Computed values

| crystal | symmetry | theory | volume per atom [Å³ per atom] |
|---|---|---|---|
| Ni5Ga6 | Immm | SevenNet-0 (machine-learned potential) | 13.0 |